Simulation summary

r²SCAN gives the (110) surface of Nb4VSi3 (space group I4/mcm) (ending in 2 Nb over Si) a work function φ of 3.96 eV.
r²SCAN gives a (010)-oriented Ti5TaO12 surface (space group C2/m) (3 O termination above Ti5TaO6) a work function φ of 4.89 eV.
r²SCAN gives a (100)-oriented TiAu surface (space group P4/mmm) (Ti termination above Au) a work function φ of 3.48 eV.
r²SCAN predicts that a (100)-oriented Hf2Co2Ir2GaAl surface (space group P-4m2) (HfCoIrGa termination above HfCoIrAl) has a work function φ of 4.28 eV.
r²SCAN gives the (100) surface of CoPd2Pt (space group P4mm) (ending in CoPd over PdPt) a work function φ of 4.46 eV.
r²SCAN gives the (100) surface of Mn5Si2 (space group P41212) (ending in Mn over Si) a work function φ of 4.02 eV.
r²SCAN gives a (011)-oriented Y2NiCu surface (space group Amm2) (a half-occupied layer of Y termination above Cu) a work function φ of 3.07 eV.
r²SCAN gives a (101)-oriented UCu2Si2 surface (space group I4/mmm) (Cu termination above Si) a work function φ of 4.68 eV.